At the DFT-r2SCAN level, orthorhombic AgK$_{2}$F$_{4}$ (Cmce, orthorhombic) shows a log moment slope with log volume of 0.10 and a hydrostatic bulk modulus of 41.1 GPa. At the DFT-r2SCAN level, monoclinic In$_{2}$Ti$_{8}$Sb (C2/m, monoclinic) shows a log moment slope with log volume of 2.75 and a hydrostatic bulk modulus of 107 GPa.